AlN(10-10), with one OH on each top Al and one H on each top N, after replacing 2.2 OH per nm² by Cl, 0.93 nm² cell
functional: r2SCAN+rVV10
remark: from a provisional projection; the starting surface has a lower form
mean Cl-Al ICOHP for added Cl bonded to 1 Al: -7.11 eV
avg. Cl-Al bond order from ICOBI, added Cl on 1 Al: 0.81